DFT results

Formula  Symmetry  System  Theory  Remark  Formation energy E_f [eV]
Al3Zn4AuLa2  P-4m2  neutral La-on-Al antisite defect (La_Al) (4-fold site), pure-element reservoirs, 30-atom supercell  r²SCAN  -  0.95
AuTi4C2Sb  P-6m2  neutral vacancy on the Au sublattice (V_Au), pure-element reservoirs, 32-atom supercell  GGA-PBEsol  -  1.85
GeSi13  Imm2  neutral vacancy on the Si sublattice (V_Si) (site 5 of 7), supercell size: 70 atoms, chemical potential limit: Ge-rich  GGA-PBEsol  -  3.23
TiMn2Al  Fm-3m  neutral Ti-on-Al antisite, 32-atom cell, from the pure elements  PET-OMat-S (machine-learned potential)  -  0.28
MoW3Ta3  Cm  neutral vacancy on the Mo sublattice (V_Mo), pure-element reservoirs, 28-atom supercell  GGA-PBEsol  -  4.07
PdHfSi  P31m  neutral vacancy on the Si sublattice (V_Si) (next to 3 Hf and 6 Pd), pure-element reservoirs, 27-atom supercell  LDA  doubtful: it includes the strain energy of another functional's geometry  2.15
KCl  -  neutral vacancy on the K sublattice (V_K), supercell size: 32 atoms, chemical potential limit: K-rich  LDA  -  5.67
In4AgAu  P4/mmm  neutral vacancy on the Au sublattice (V_Au), pure-element reservoirs, 24-atom supercell  r²SCAN  -  1.26
Zn3Cd3S2Se4  P3m1  neutral Se-on-S antisite defect (Se_S) (next to 4 Cd), pure-element reservoirs, 48-atom supercell  r²SCAN  -  0.22
NiRbC2N2Cl  I4/mmm  neutral Cl-on-N antisite defect (Cl_N), pure-element reservoirs, 28-atom supercell  GGA-PBEsol  doubtful  4.74
YMg5  R32  neutral C interstitial (C_i), supercell size: 24 atoms, chemical potential limit: Mg-rich  optB88-vdW  doubtful: it includes the strain energy of another functional's geometry  0.25
ZnHgSeTe  P3m1  neutral vacancy on the Zn sublattice (V_Zn) (next to 3 Se and 1 Te), pure-element reservoirs, 32-atom supercell  mBEEF  doubtful: it includes the strain energy of another functional's geometry  2.30
Pt4SSe2Te5  P3m1  neutral vacancy on the Se sublattice (V_Se) (site 2 of 2), pure-element reservoirs, 36-atom supercell  rVV10  -  1.68
Sn3RhLa  I4mm  neutral B interstitial (B_i), pure-element reservoirs, 25-atom supercell  GGA-PBEsol  -  1.93
CuBaK2N6O12  Fmmm  neutral Ba-on-K antisite defect (Ba_K), pure-element reservoirs, 44-atom supercell  r2SCAN+D3(BJ)  doubtful: it includes the strain energy of another functional's geometry  -2.24
TlPd3H  Pm-3m  neutral vacancy on the H sublattice (V_H), pure-element reservoirs, 40-atom supercell  HSE  doubtful: it includes the strain energy of another functional's geometry  0.64
Mo3NbS7Se  Cm  neutral vacancy on the Mo sublattice (V_Mo) (next to 6 S), pure-element reservoirs, 24-atom supercell  r2SCAN+D3(BJ)  doubtful: the cell, or its vacuum, may be too small for this result  5.28
Fe2Ge3  P-4c2  neutral vacancy on the Ge sublattice (V_Ge) (4-fold site), supercell size: 40 atoms, chemical potential limit: Ge-rich  PET-OMat-S (machine-learned potential)  -  2.12
Co3Nb  P3m1  neutral vacancy on the Co sublattice (V_Co) (site 3 of 5), supercell size: 36 atoms, chemical potential limit: Co-rich  MACE-MPA-0 (machine-learned potential)  not the ground state  1.59
WNbTa2Si8  P2/m  neutral Nb-on-Ta antisite defect (Nb_Ta) (site 1 of 2), pure-element reservoirs, 24-atom supercell  rMS-RPBEl  doubtful: it includes the strain energy of another functional's geometry  -0.20
Ga5Mg2  I4/mmm  neutral Ga-on-Mg antisite defect (Ga_Mg), supercell size: 28 atoms, chemical potential limit: Mg-rich  r2SCAN+SOC  doubtful: it includes the strain energy of another functional's geometry  1.19
SrPdIn  P31m  neutral In vacancy, 27-atom cell, from the pure elements  MACE-MPA-0 (machine-learned potential)  -  1.18
AgGa2Se4  P-42m  neutral Se vacancy, 28-atom cell, from the pure elements  HSE  doubtful: it includes the strain energy of another functional's geometry  0.50
La2Mg6Si3  P31m  neutral vacancy on the La sublattice (V_La), pure-element reservoirs, 66-atom supercell  PET-OMat-S (machine-learned potential)  -  3.28
Hf2ZrPd9  P4/mmm  neutral Hf vacancy, 24-atom cell, from the pure elements  PET-OMat-S (machine-learned potential)  -  3.73
Sb6S4Te5  -  neutral Te-on-S antisite defect (Te_S) (site 1 of 4) in a sheet, pure-element reservoirs, 30-atom supercell  MS0  doubtful: it includes the strain energy of another functional's geometry  0.13
GaY4TeSe2  P2/m  neutral Ga-on-Te antisite defect (Ga_Te), pure-element reservoirs, 32-atom supercell  r²SCAN  -  1.90
RhV15  Pm-3m  neutral C interstitial (C_i), supercell size: 32 atoms, chemical potential limit: V-rich  r²SCAN  -  -0.90
BaCu2S2  Pnma  neutral S vacancy (site 2 of 2), 40-atom cell, from the pure elements  BEEF-vdW  doubtful: it includes the strain energy of another functional's geometry  2.77
SnSi3  P1  neutral Sn vacancy (site 1 of 2), 32-atom cell, Sn-rich  SevenNet-0 (machine-learned potential)  -  1.97
Cd2Zn2Se3Te  Pm  neutral Li interstitial, 32-atom cell, from the pure elements  MACE-MPA-0 (machine-learned potential)  -  -0.68
Ta2WAl  P4/mmm  neutral Ta-on-W antisite, 32-atom cell, from the pure elements  r²SCAN  -  0.00